Computed values

Crystal & Symmetry & Functional & Enthalpy of formation [eV atom⁻¹] \\
\hline
ZrReTe & P4/nmm & r2SCAN+rVV10 & -0.32 \\
Ca$_{3}$Ru$_{2}$Ga$_{2}$Si$_{4}$ & Immm & DFT (r2SCAN) & -0.65 \\
SrTc$_{2}$O$_{8}$ & P$\bar{3}$m1 & DFT (PBE) & -1.88 \\
CsIrO$_{4}$ & I4$_{1}$/amd & DFT (r2SCAN) & -0.89 \\